Crystal; Space group; Method; Remark; Formation energy [eV per atom]
orthorhombic calcium tin oxide (CaSnO2); Pmmn; r²SCAN+D3(BJ); doubtful: it includes the strain energy of another functional's geometry; -2.2